First-principles data

We ran r²SCAN on tantalum tungsten carbide (Ta3WC4) [Pm-3m] (remark: doubtful: the cell and its end members may not have kept one structure) and found that its TaC–WC mixing energy (Fm-3m endmembers as reference) is 8.679 meV/atom.

When TaW3C4 [Pm-3m] is calculated with LDA (remark: doubtful: it includes the strain energy of another functional's geometry), the TaC–WC mixing energy (Fm-3m endmembers as reference) is -11.43 meV/atom.